Calculated properties

AgV4S8 (space group F-43m, No. 216) by r²SCAN → bare plasma frequency ωpl 1.46 eV, vF,rms 1.32 ×10⁵ m/s, resistivity–mean free path product (ρλ) 37.6 ×10⁻¹⁶ Ω m², current spin polarization -4 %
Sc4As2SeS (space group P2/m) by r²SCAN → bare plasma frequency ωpl 4.61 eV, vF,rms 6.36 ×10⁵ m/s, resistivity–mean free path product (ρλ) 15.3 ×10⁻¹⁶ Ω m², lowest free-carrier plasma energy 4.52 eV, largest principal plasma frequency 4.69 eV, resistivity–mean free path product along the best axis 14.8 ×10⁻¹⁶ Ω m²
CaMg4Zn (space group Pmma, No. 51) by r²SCAN → bare plasma frequency ωpl 4.83 eV, vF,rms 7.08 ×10⁵ m/s, resistivity–mean free path product (ρλ) 15.7 ×10⁻¹⁶ Ω m², lowest free-carrier plasma energy 3.58 eV, largest principal plasma frequency 5.68 eV, resistivity–mean free path product along the best axis 11.8 ×10⁻¹⁶ Ω m²
MgHfIr4Zn2 (space group P4/mmm, No. 123) by r²SCAN → bare plasma frequency ωpl 5.62 eV, vF,rms 7.51 ×10⁵ m/s, resistivity–mean free path product (ρλ) 12.1 ×10⁻¹⁶ Ω m², lowest free-carrier plasma energy 5.57 eV, largest principal plasma frequency 5.65 eV, resistivity–mean free path product along the best axis 11.9 ×10⁻¹⁶ Ω m²